Simulation summary

Sn2SeS (space group Pm), 3 + 3 superlattice / r²SCAN+rVV10 / mean interatomic distance between sulfur and its 5 nearest neighbouring atoms: 2.914 Å / mean interatomic distance between selenium and its 5 nearest neighbouring atoms: 2.993 Å
ZrS (zirconium monosulfide) (space group P6$_3$/mmc) / WC / N(E) within ~0.4 eV of E$_F$: 0.411 states/eV per atom
KRbGd2Se2S2 (space group Pm), 2 + 2 superlattice / DFT-PBEsol / calculated density: 4.905 g/cc / ⟨d$_{NN}$⟩: 2.916 Å / cell parameter a: 7.949 Å / lattice parameter b: 4.130 Å / lattice constant c: 14.11 Å / conventional unit cell angle β: 104.9 deg
MoSi2-type Au$_2$Al (space group I4/mmm) / optPBE-vdW / formation enthalpy: -0.31 eV per atom; vs experiment: Au2Al (phase not stated): formation enthalpy = -25 kcal/mol, or -0.361 eV/atom (298 K)
In$_2$Se$_2$TeS (space group Cm), 1/1 superlattice / PET-MAD-S 1.6 (machine-learned potential) / incompressibility: 23 GPa
FeCoNiPt (space group Pm), 2/2 superlattice / EAM (force field) / polycrystalline shear modulus in the Voigt-Reuss-Hill approximation: 50.58 GPa / polycrystalline Young's modulus (Hill): 138.6 GPa / Poisson's ratio (Voigt–Reuss–Hill average): 0.370 / longitudinal sound velocity v$_l$ (polycrystalline): 4.351 km s⁻¹ / aggregate shear-wave velocity V$_S$: 1.978 km s⁻¹ / Debye temperature Θ$_D$ from the average sound velocity: 291.3 K
AuNiO$_2$ (space group R$\bar{3}$m) / optB88-vdW / magnetic moment per atom: 0.23 Bohr magnetons per atom
WV$_4$Al (space group F$\bar{4}$3m) / DFT-r2SCAN / V/N: 14.0 Å³ per atom
LuKF4 (space group P4/mmm) / SevenNet-l3i5 (machine-learned potential) / formation enthalpy: -3.76 eV per atom
orthorhombic chromium monoboride / DFT (LDA) / calculated energy band gap: 0.00 eV; vs experiment: band gap = 0 eV (orthorhombic, Bf type, metallic, no gap)
VMoB$_3$ (space group C2/m), 2/2 superlattice / SOGGA / V/N: 8.7 Å³ per atom
WAl5 (space group P6322) / AM05 (remark: doubtful: it includes the strain energy of another functional's geometry) / formation enthalpy: -0.16 eV per atom
HfCo4Zn (space group F-43m) / DFT-r2SCAN (remark: doubtful) / polycrystalline shear modulus in the Voigt-Reuss-Hill approximation: 15.66 GPa / polycrystalline Young's modulus (Hill): 45.60 GPa / elastic stiffness c11: 177.1 GPa / elastic stiffness c12: 170.7 GPa / elastic stiffness c44: 38.18 GPa / maximum phonon frequency at Γ (simulation cell): 358.3 cm⁻¹
Zr$_3$Ta$_3$AlIr (space group R3), 1/1 superlattice / MACE-MPA-0 (machine-learned potential) / incompressibility: 151 GPa
KNaPo (space group P4/nmm) / DFT-PBEsol / calculated energy band gap: 1.22 eV
MgZnSbN$_3$ (space group Cm), 2/2 superlattice / DFT-PBEsol / electron band mass: 0.11 m0